DFT results

| formula | case | theory | remark | In 3d core-level binding energy shift relative to the In average in the defect-free film [eV] |
|---|---|---|---|---|
| amorphous In-Ga-Zn oxide (In:Ga:Zn = 10:1:1) | In atom (with a share of the trapped electrons; neighbours O at 2.16, 2.21, 2.21 and 2.35 Å; nearest metal In at 3.00 Å; 1.96 Å from the defect) at an O vacancy (charge 0; the missing O was bonded to 4 In; nearest metals In at 1.7 Å, In at 2.0 Å, In at 2.5 Å, In at 2.9 Å and Zn at 3.7 Å) | LAK ΔSCF on r2SCAN geometries | not checked against measurements; a learned potential made the glass | -0.22 |